Computed values

At the harmonic transition-state theory on RPBE//rev-vdW-DF2 level, the reaction Ni(tmeda)Cl* + AlH(CH3)2Cl* → Ni(tmeda)(CH3)Cl* + AlH(CH3)Cl* on Al-terminated Ni2Al3(10-11) (tmeda: tetramethylethylenediamine) (remark: a bond is so stretched that an adsorbate may be little more than its pieces; the barrier may be far too high, as the path may not begin at the reactant's lowest pose) shows a common logarithm of the rate constant of the back reaction in s⁻¹ per site, at 300 °C and unit coverages of 1.5.
According to harmonic transition-state theory on rev-vdW-DF2, the reaction of adsorbed hfac with adsorbed H2O to give adsorbed Hhfac and adsorbed OH on Rh(100) (Hhfac: hexafluoroacetylacetone (enol), hfac: hexafluoroacetylacetonate) (remark: this method missed its lab check on barriers) has a common logarithm of the rate constant of the back reaction in s⁻¹ per site, at 300 °C and unit coverages of 10.0.
According to harmonic transition-state theory on rev-vdW-DF2, the reaction Cu(CF3C(O)CC(CF3)O)(vtms)* → Cu(vtms)* + CF3C(O)CC(CF3)O* on Al/Cu-terminated θ-CuAl2(101) (vtms: vinyltrimethylsilane, SiC5H12) (remark: this method missed its lab check on barriers; the saddle has no imaginary mode on a rigid slab) has a common logarithm of the rate constant of the back reaction in s⁻¹ per site, at 300 °C and unit coverages of 6.8.
According to harmonic transition-state theory on r²SCAN+rVV10//rev-vdW-DF2, I2(ads) → 2 I(ads) on mixed-terminated (Al/Rh) RhAl(110) (remark: the same calculation in rev-vdW-DF2 missed its lab check on barriers; no saddle, as the path falls straight to the products; a reactant or product has no intact minimum) has a common logarithm of the rate constant of the back reaction in s⁻¹ per site, at 300 °C and unit coverages of -12.1.
According to harmonic transition-state theory on r²SCAN+rVV10//rev-vdW-DF2, the reaction Si3H8* + F* → SiH3SiH2SiH2* + HF* on Si-terminated IrSi(011) (axes b < a < c) precovered with 5.1 F per nm² (periodic surface cell of 1.57 square nanometres) (remark: the same calculation in rev-vdW-DF2 missed its lab check on clean surfaces' barriers; the barrier may be too high, as the path starts above the reactants' lowest state; the layer rearranges into a higher form than its reference, and a lower one may exist; only an estimate, as no saddle converged; further bonds break past the saddle) has a common logarithm of the rate constant of the back reaction in s⁻¹ per site, at 300 °C and unit coverages of -4.9.
At the harmonic transition-state theory on rev-vdW-DF2 level, SiH2I2* → SiHI2* + H* over Si-terminated tetragonal MoSi2(112) in the presence of 4.0 PF3 per nm² (periodic surface cell of 1.24 square nanometres) (remark: this method missed its lab check on clean surfaces' barriers; the surface itself rearranges; the layer rearranges into a lower form than its reference; an adsorbed state may be short-lived; the layer has a lower arrangement that the search missed; the search may have missed a lower arrangement of the layer; only an estimate, as no saddle converged; may be too fast, as any rise to the separated fragments isn't counted) shows a common logarithm of the rate constant of the back reaction in s⁻¹ per site, at 300 °C and unit coverages of -6.6.
At the harmonic transition-state theory on rev-vdW-DF2 level, W(CO)4* → W(CO)3* + CO* on W(110) (remark: this method missed its lab check on barriers) shows a common logarithm of the rate constant of the back reaction in s⁻¹ per site, at 300 °C and unit coverages of 3.6.
At the harmonic transition-state theory on RPBE//rev-vdW-DF2 level, the reaction Ir(CH2CHCHCH2)(Cp)* + O* → Ir(cyclo[CCHCHCHCH])(CH2CHCHCH2)* + OH* on Ir(211) (remark: an adsorbate's ring lies on the surface, and has nearly left its metal; the barrier may be far too high, as the path may not begin at the reactant's lowest pose) shows a common logarithm of the rate constant of the back reaction in s⁻¹ per site, at 300 °C and unit coverages of -11.4.
At the harmonic transition-state theory on r²SCAN+rVV10//rev-vdW-DF2 level, SiI3N(CH3)2* → N(CH3)2* + SiI3* on the Sc/Si-terminated ScSi(010) surface (lattice parameters c < a < b) (remark: the same calculation in rev-vdW-DF2 missed its lab check on barriers; it probably has a faster way to split; only an estimate, as no saddle converged; a reactant or product has no intact minimum) shows a common logarithm of the rate constant of the back reaction in s⁻¹ per site, at 300 °C and unit coverages of -9.8.
According to harmonic transition-state theory on optB88-vdW//rev-vdW-DF2, SiH2Cl2* → SiHCl2* + H* on Ru/Si-terminated RuSi(110) (CsCl-type) with 7.2 Cl per nm² already adsorbed (periodic surface cell of 0.97 square nanometres) (remark: the same calculation in rev-vdW-DF2 missed its lab check on clean surfaces' barriers; the layer rearranges into a higher form than its reference, and a lower one may exist; an adsorbed state may be short-lived; the surface itself rearranges) has a common logarithm of the rate constant of the back reaction in s⁻¹ per site, at 300 °C and unit coverages of 11.4.
According to harmonic transition-state theory on optB88-vdW//rev-vdW-DF2, C-H bond scission in adsorbed CH to give C* + H* on Al/Co-terminated CoAl(110) (remark: the same calculation in rev-vdW-DF2 missed its lab check on barriers) has a common logarithm of the rate constant of the back reaction in s⁻¹ per site, at 300 °C and unit coverages of 3.9.
At the harmonic transition-state theory on optB88-vdW//rev-vdW-DF2 level, the reaction NiCl2* + SiH3* → NiCl* + SiH3Cl* on Ni/Si-terminated NiSi(010) (axes b < a < c) (remark: the same calculation in rev-vdW-DF2 missed its lab check on barriers) shows a common logarithm of the rate constant of the back reaction in s⁻¹ per site, at 300 °C and unit coverages of 8.7.
At the harmonic transition-state theory on optB88-vdW//rev-vdW-DF2 level, the reaction MoCpN* → Mo(Cp)* + N* on Mo(110) (remark: the same calculation in rev-vdW-DF2 missed its lab check on barriers; an adsorbate's ring lies on the surface, and has nearly left its metal) shows a common logarithm of the rate constant of the back reaction in s⁻¹ per site, at 300 °C and unit coverages of 7.8.
According to harmonic transition-state theory on rev-vdW-DF2, the step in which adsorbed MoF5 and adsorbed SiI3 react to give adsorbed MoF4 and adsorbed SiFI3 on Si-terminated Mo5Si3(110) (remark: this method missed its lab check on barriers; a lower minimum than the products' lies just after the saddle) has a common logarithm of the rate constant of the back reaction in s⁻¹ per site, at 300 °C and unit coverages of 13.1.
According to harmonic transition-state theory on rev-vdW-DF2, Ta(CH3O)4(NH2)* → Ta(CH3O)4* + NH2* on the N-terminated ε-TaN(10-11) surface (remark: this method missed its lab check on barriers) has a common logarithm of the rate constant of the back reaction in s⁻¹ per site, at 300 °C and unit coverages of -3.3.
According to harmonic transition-state theory on r²SCAN+rVV10//rev-vdW-DF2, the surface reaction SiBr2N(CH3)2_ads → SiBrN(CH3)2_ads + Br_ads on C54-type TiSi2(131) terminated by both Si and Ti atoms (axis convention a < b < c) (remark: the same calculation in rev-vdW-DF2 missed its lab check on barriers; a pose with a barely broken bond is lower; the path may not begin at the reactant's pose) has a common logarithm of the rate constant of the back reaction in s⁻¹ per site, at 300 °C and unit coverages of 6.8.
According to harmonic transition-state theory on RPBE//rev-vdW-DF2, the reaction Si2H6* → 2 SiH3* on Si-terminated PtSi(011) (axes b < a < c) precovered with 3.8 CH3 per nm² (periodic surface cell of 1.58 square nanometres) has a common logarithm of the rate constant of the back reaction in s⁻¹ per site, at 300 °C and unit coverages of -6.3 and a log10 γ (reaction probability per gas-phase collision with the surface, no blocking by the layer, 300 °C) of -13.4.
According to harmonic transition-state theory on optB88-vdW//rev-vdW-DF2, the reaction Si2H6* → SiH3SiH2* + H* on Si-terminated Mo3Si(110) precovered with 3.7 N(CH3)2 per nm² (1.35 nm² cell) (remark: the same calculation in rev-vdW-DF2 missed its lab check on clean surfaces' barriers; the layer rearranges into a higher form than its reference, and a lower one may exist; an adsorbate has partly split; the saddle has no imaginary mode on a rigid slab; the search may have missed a lower arrangement of the layer) has a common logarithm of the rate constant of the back reaction in s⁻¹ per site, at 300 °C and unit coverages of 9.1.
According to harmonic transition-state theory on r²SCAN+rVV10//rev-vdW-DF2, the elementary step Zn(C2H5)Cl* + * → Zn(C2H5)* + Cl* on Ni(111) (remark: the same calculation in rev-vdW-DF2 missed its lab check on barriers; no saddle, as the path falls straight to the products; a reactant or product has no intact minimum) has a common logarithm of the rate constant of the back reaction in s⁻¹ per site, at 300 °C and unit coverages of 8.0.
According to harmonic transition-state theory on RPBE//rev-vdW-DF2, the dissociation of adsorbed Si3H8 into adsorbed SiH3SiH2 and SiH3 on the Si-terminated NbSi2(10-12) surface precovered with 13.7 silicon atoms per nm² (periodic surface cell of 1.53 square nanometres) (remark: the layer has a lower arrangement that the search missed) has a common logarithm of the rate constant of the back reaction in s⁻¹ per site, at 300 °C and unit coverages of -7.0 and a reactive sticking coefficient at 300 °C (log10) of -17.2.
According to harmonic transition-state theory on rev-vdW-DF2, the dissociation of SiHCl3* into SiHCl2* and Cl* on the Si-terminated (112) surface of tetragonal WSi2 precovered with 14.5 Si/nm² (periodic surface cell of 1.24 square nanometres) (remark: this method missed its lab check on clean surfaces' barriers; the surface itself rearranges; an adsorbed state may be short-lived; the search may have missed a lower arrangement of the layer; the saddle is mainly another motion than the bond's breaking) has a common logarithm of the rate constant of the back reaction in s⁻¹ per site, at 300 °C and unit coverages of -3.1.
According to harmonic transition-state theory on r²SCAN+rVV10//rev-vdW-DF2, the reaction Hf(NH2)Cp2* → HfCp2(NH)* + H* on Hf/N-terminated HfN(100) (remark: the same calculation in rev-vdW-DF2 missed its lab check on barriers; an adsorbate's ring lies on the surface, and has nearly left its metal) has a common logarithm of the rate constant of the back reaction in s⁻¹ per site, at 300 °C and unit coverages of -2.6.
At the harmonic transition-state theory on RPBE//rev-vdW-DF2 level, the surface reaction RuH(PF3)_ads → RuH_ads + PF3_ads at the Al/Ru-terminated (110) surface of RuAl (remark: the saddle has no imaginary mode on a rigid slab) shows a common logarithm of the rate constant of the back reaction in s⁻¹ per site, at 300 °C and unit coverages of 11.7.
At the harmonic transition-state theory on optB88-vdW//rev-vdW-DF2 level, the reaction EtCpH* → (EtCp)* + H* on Si-terminated NiSi2(111) precovered with 13.0 Si per nm² (1.15 nm² cell, EtCpH: 1-ethylcyclopentadiene) (remark: the same calculation in rev-vdW-DF2 missed its lab check on clean surfaces' barriers; the surface itself rearranges; the layer rearranges into a higher form than its reference, and a lower one may exist; the barrier may be too high, as the path starts above the reactants' lowest state) shows a common logarithm of the rate constant of the back reaction in s⁻¹ per site, at 300 °C and unit coverages of 4.2.
At the harmonic transition-state theory on RPBE//rev-vdW-DF2 level, the reaction SiCl4* → SiCl3* + Cl* on Ni-terminated δ-Ni2Si(100) (axes b < a < c) precovered with 15.3 Si per nm² (1.05 nm² cell) shows a common logarithm of the rate constant of the back reaction in s⁻¹ per site, at 300 °C and unit coverages of -0.1 and a reactive sticking coefficient at 300 °C (log10) of -14.2.
At the harmonic transition-state theory on RPBE//rev-vdW-DF2 level, Cl elimination from adsorbed SiCl3F to adsorbed SiCl2F on Si-terminated ZrSi2(021) (lattice axes c < a < b) (remark: DFT didn't follow the whole path) shows a common logarithm of the rate constant of the back reaction in s⁻¹ per site, at 300 °C and unit coverages of -2.2 and a reactive sticking coefficient at 300 °C (log10) of -11.6.
At the harmonic transition-state theory on RPBE//rev-vdW-DF2 level, the elementary step SiF3I* → SiF3* + I* at the Co/Si-terminated (110) surface of CoSi2 shows a common logarithm of the rate constant of the back reaction in s⁻¹ per site, at 300 °C and unit coverages of 0.2 and a reactive sticking coefficient at 300 °C (log10) of -9.4.
At the harmonic transition-state theory on optB88-vdW//rev-vdW-DF2 level, the reaction Si3H8* → SiH3SiHSiH3* + H* on Si-terminated MnP-type RhSi(011) (axes b < a < c) precovered with 8.8 Cl per nm² (1.58 nm² cell) (remark: the same calculation in rev-vdW-DF2 missed its lab check on clean surfaces' barriers; an adsorbed state may be short-lived; the barrier may be far too high, as the path may not begin at the reactant's lowest pose; the layer rearranges into a higher form than its reference, and a lower one may exist; the barrier may be too low, as DFT didn't follow the whole path) shows a common logarithm of the rate constant of the back reaction in s⁻¹ per site, at 300 °C and unit coverages of -1.9.
According to harmonic transition-state theory on r²SCAN+rVV10//rev-vdW-DF2, Ru(CH3C(O)CHC(CH2)O)(acac)2* → Ru(acac)2* + CH3C(O)CHC(CH2)O* at the ruthenium (10-11) surface (acac: acetylacetonate) (remark: the same calculation in rev-vdW-DF2 missed its lab check on barriers) has a common logarithm of the rate constant of the back reaction in s⁻¹ per site, at 300 °C and unit coverages of -2.8.
At the harmonic transition-state theory on RPBE//rev-vdW-DF2 level, SiH4* + F* → SiH3* + HF* on TaSi2(10-12) (Si termination, precovered with 15.7 F per nm²) (periodic surface cell of 1.53 square nanometres) (remark: the surface itself rearranges; the layer rearranges into a lower form than its reference; the layer has a lower arrangement that the search missed; the search may have missed a lower arrangement of the layer; may include a further rebuilding of the surface; a lower path, on which other bonds change too, may exist) shows a common logarithm of the rate constant of the back reaction in s⁻¹ per site, at 300 °C and unit coverages of -2.7.
According to harmonic transition-state theory on optB88-vdW//rev-vdW-DF2, the reaction MoO2(NH2)Br2* → MoO2(HBr)(NH)Br* on Mo/N-terminated β-Mo2N(001) (remark: the same calculation in rev-vdW-DF2 missed its lab check on barriers) has a log10(k_−1/s⁻¹), reverse step, T = 300 °C of 11.8.
At the harmonic transition-state theory on optB88-vdW//rev-vdW-DF2 level, the reaction Co(tmeda)Cl2* + B* → Co(tmeda)Cl* + BCl* on Co(0001) (tmeda: tetramethylethylenediamine) (remark: the same calculation in rev-vdW-DF2 missed its lab check on barriers; a pose with a barely broken bond is lower; the path may not begin at the reactant's pose; only an estimate, as no saddle converged; further bonds break past the saddle) shows a common logarithm of the rate constant of the back reaction in s⁻¹ per site, at 300 °C and unit coverages of 1.3.